| Compound | Symmetry | Case | measured | Functional | Surface energy [J/m2] |
|---|---|---|---|---|---|
| perovskite lanthanum lutetium oxide | - | (001) slab, 11.6 Å thick | - | PET-OMat-S (machine-learned potential) | 1.11 |
| BrIIn<sub>2</sub> | Amm2 | (010) slab, 11.6 Å thick | - | optB88-vdW | 0.30 |
| O<sub>4</sub>TaTi | I4<sub>1</sub>md | (110) slab, 9.5 Å thick | - | PBEsol | 1.01 |
| As<sub>3</sub>GaIn<sub>4</sub>P<sub>2</sub> | R3m | (11-20) slab, 6.3 Å thick | - | PET-OMat-S (machine-learned potential) | 0.49 |
| Ti3MoSi2C6 | C2 | (100) surface, 9.7 Å film | - | r²SCAN+D3(BJ)-ATM | 1.73 |
| rutile-type zirconium(IV) oxide | P4<sub>2</sub>/mnm | (001) slab, 8.1 Å thick | ZrO2 (monoclinic, P21/c): mean surface energy 2.9 J/m² (surface enthalpy, hydrated surface, averaged over facets, calorimetry on nanoparticles) | rigid-ion Morse (force field) | 3.00 |
| wurtzite AlP | P63mc | (11-20) surface, 9.7 Å film | - | PET-OMat-S (machine-learned potential) | 0.80 |
| low cristobalite (silicon(IV) oxide) | - | (001) slab, 5.2 Å thick | SiO2 (amorphous, fused silica): mean surface energy 0.3 J/m² (approximate, solid-vapour) | LDA | 2.29 |